Q: What does PBEsol on r2SCAN+rVV10 geometries give for (001)-oriented polar orthorhombic Hf0.5Zr0.5O2 (space group Pca2_1) between short-circuited (110)-oriented tungsten electrodes (N = 8 cation planes, ordered alloy, bcc W strained to the film, abrupt monodomain model, polarization counted from cubic fluorite, pointing away from the bottom interface, one added H between cation planes 1 and 2 counted up from the bottom, one per 79 Å², neutral supercell) (remark: not checked against measurements)?
A: The E_f of the added H vs. H2 at 0 K (uncorrected) is 0.76 eV.